First-principles data

Task: estimate the r²SCAN result for NaAgZr2F11 in No. 2.
Answer: bulk modulus B 31 GPa

Task: estimate the HSE result for Sr2NBr in R-3m.
Answer: calculated E_gap 2.9 eV

Task: estimate the r²SCAN+U result for TiV(PO4)2 in No. 1.
Answer: single-crystal elastic constant C44 64.6 GPa, single-crystal elastic constant C55 63.2 GPa, single-crystal elastic constant C66 59.8 GPa, single-crystal elastic constant C14 -7.1 GPa, single-crystal elastic constant C15 -8.6 GPa and single-crystal elastic constant C16 -9.5 GPa

Q: What does r²SCAN give for RaSiO2(OH)2 in No. 14?
A: The average Bader volume of Ra is 28.1 Å3, the average Bader volume of H is 2.0 Å3, the average Bader volume of Si is 2.9 Å3 and the average Bader volume of O is 17.2 Å3.

Task: estimate the r²SCAN result for Y2MgRu in No. 123.
Answer: imaginary part of the interband dielectric function at 0.5 eV 65, imaginary part of the interband dielectric function at 0.75 eV 24, imaginary part of the interband dielectric function at 1 eV 32, imaginary part of the interband dielectric function at 1.25 eV 23, imaginary part of the interband dielectric function at 1.5 eV 19 and imaginary part of the interband dielectric function at 2 eV 21

Task: estimate the r²SCAN result for Zr2CuP in No. 38.
Answer: shortest Cu–P distance 2.34 Å, shortest Zr–P distance 2.72 Å and shortest Zr–Cu distance 2.73 Å

Task: estimate the r²SCAN result for USc2NbC4 in No. 10.
Answer: unscreened plasma frequency 3.19 eV, rms electron group velocity at EF 3.28 ×10⁵ m/s, interconnect figure of merit ρλ 17.0 ×10⁻¹⁶ Ω m², minimum unscreened plasma frequency 2.61 eV, maximum plasma energy ħω_p 3.50 eV and electrical resistivity times electron mean free path (ρ·λ) for transport along the best axis 14.7 ×10⁻¹⁶ Ω m²

Q: What does r²SCAN give for Np2O(PO4)2 in No. 64?
A: The Np spin moment magnitude (with SOC) is 2.35 μ_B and the net spin moment with SOC is 5.72 μB per formula unit.